First-principles data

We ran r²SCAN+U on Al2VO4 (Imma) and found that its volume is 9.7 A^3/atom.

We ran r²SCAN+rVV10 on GaNi2Sb (#31) and found that its total magnetic moment per atom is 0.00 μB/atom.

We ran r2SCAN on TiWMn2Fe2Si2 (I-42d) and found that its shear modulus G is 162 GPa and its Young's modulus of elasticity is 405 GPa.

We ran r2SCAN on Al6IrNi6Si2 (#166) and found that its formation energy per atom is -0.63 eV per atom.

We ran HSE06 (on a learned potential's structures, which DFT didn't relax again where its forces were small, with any size correction from that potential's own relaxations, and in HSE06's lattice) on Ta4Ba5O15 (#186) (ion: Cu, by: interstitial, directions: 1) and found that its HSE06 diffusion barrier for interstitial copper along the most favourable path is 2.34 eV.

When Cs4Co2W2N7 (P-1) is calculated with r2SCAN (remark: the magnetic order is undecided), the total magnetic moment per atom is 0.00 μB/atom.

We ran r2SCAN on Cu7CaO12 (#204) and found that its maximum local magnetic moment is 0.56 μB, its spontaneous magnetization is 0.00 T, its unsigned degree of spin polarisation at EF is 0.00 % and its energy of the lowest non-ferromagnetic order relative to the ferromagnetic state is -30 meV per magnetic atom.

When Ga2Nb2GeSi (#63) is calculated with r2SCAN, the volume is 16.3 A^3/atom.

When the (201) facet of ordered Sn0.75Ge0.25O2 (#10) is calculated with r2SCAN, the surface energy per unit area is 1.33 J/m^2.

We ran r2SCAN on Cr3CaNa4O12 (#122) and found that its formation energy per atom is -2.15 eV per atom.

We ran HSE06 on BiOSe (#139) and found that its computed Eg (direct) is 1.29 eV.

We ran r²SCAN+rVV10 on the (210) facet of Ir2VLi (#225) and found that its surface energy per unit area is 3.23 J/m^2.